Fe2YCaO6 (space group Pmn21) was studied in r²SCAN+U, where its electron mass (along a) equals 0.55 m_e, its electron mass (along b) equals 1.2 m_e and its electron mass (along c) equals 1.4 m_e.